First-principles data

[DD-PBE0] hydrogen interstitial defect in amorphous In-Ga-Zn oxide of metal composition In:Ga:Zn = 1:4:1, model 2 (174 atoms/cell) (remark: a learned potential made the glass; not checked against measurements): transition level below conduction band (+1/-1, between each charge's most stable site, counting only the hydride at -1) = -0.08 eV, transition level below conduction band (+1/-1, between each charge's most stable site) = 0.31 eV
[PBEsol ΔSCF on r2SCAN+rVV10 geometries] hydroxylated α-Al2O3(0001) termination with 15.3 μ-OH/nm², Hf atom (bonded to 4 O, and to O of the surface) of intact adsorbed Hf(OEt)4, areal coverage of 0.73 per square nanometer (remark: its lab check passed, but had no case like this; its calibration, in a metal, may not carry over; less sure for a transition metal in a compound): core-level Hf 4f7/2 binding energy (from the vacuum level of the adsorbate-free surface, calibrated to one measured line) = 20.53 eV
[PBEsol] P42/nmc tetragonal ZrO2:(Ga,F), Ga on 12.5% of cation sites, F on 6.25% of anion sites, fully relaxed Zr28Ga4O60F4 supercell, one special quasi-random structure (remark: the same calculation in r2SCAN+rVV10 missed its lab check; the tetragonal cell is distorted, and is tetragonal only on average): mean static permittivity (at fixed strain) = 34.1, lowest principal static permittivity (at fixed strain) = 19.6, middle principal static permittivity (at fixed strain) = 40.6, highest principal static permittivity (at fixed strain) = 42.0
[RPBE + transition-state theory with r2SCAN vibrations] Ti monovacancy on the Si termination of C54-type TiSi2(111), ideal cut, with a the shortest axis and c the longest (remark: the same calculation in r2SCAN missed its lab check on pure metals' adatoms; a lower path may exist; another, rearranged cut of this plane is lower): log10 of the defect's own diffusion coefficient in cm²/s at 300 °C (across [-110]) = -25.7, log10 of the surface mass-transport diffusivity δD in cm³/s at 100 °C (across [-110], stoichiometric crystal) = -58.9, log10 of the surface mass-transport diffusivity δD in cm³/s at 300 °C (across [-110], stoichiometric crystal) = -41.3, log10 of the surface mass-transport diffusivity δD in cm³/s at 400 °C (across [-110], stoichiometric crystal) = -36.5
[rev-vdW-DF2] CN adlayer on Si-terminated TaSi2(10-12), surface cell area 1.53 nm² (remark: the surface itself rearranges; at best metastable in rev-vdW-DF2): work function (9.2 per nm²) = 7.64 eV, mean Bader charge per adsorbate (9.2 per nm²) = -1.38 e
[scalar-relativistic r2SCAN] an isolated pair of neutral Ge and Rb atoms, lowest electronic state found: highest occupied orbital energy (2.2 Å apart) = -2.83 eV, highest occupied orbital energy (2.4 Å apart) = -3.04 eV, highest occupied orbital energy (2.6 Å apart) = -3.20 eV
[HISS] Cl-decorated •Si≡Si_3 center in the near-interface region of a HfO2/Si(001) stack, depth 0.7 Å in the Si, lower (001) face against HfO2, interface 2 (remark: one site in one model; the site was built around H, so may be tight; a lower structure may be missing; the passivant also bonds to other atoms; not checked against measurements): binding energy (positive if bound) relative to a free Cl atom (charge 0 before and after) = 4.24 eV, binding energy (positive if bound) relative to a free Cl atom (Fermi level at the VBM of Si) = 4.20 eV, binding energy (positive if bound) relative to a free Cl atom (Fermi level at mid-gap of Si) = 3.84 eV, binding energy (positive if bound) relative to a free Cl atom (Fermi level at the CBM of Si) = 3.13 eV
[HSE06] an O vacancy near the interface of amorphous Al2O3 on amorphous In3GaZn2O8, 2.8 Å into the amorphous In3GaZn2O8 from interface 2, at a site bonded to 1 Ga + 1 In + 1 Zn (remark: one site in one model; shallow levels aren't counted; includes a wider rearrangement of the stack; a lower structure may be missing): stable charge across the gap of amorphous In3GaZn2O8 = 2 e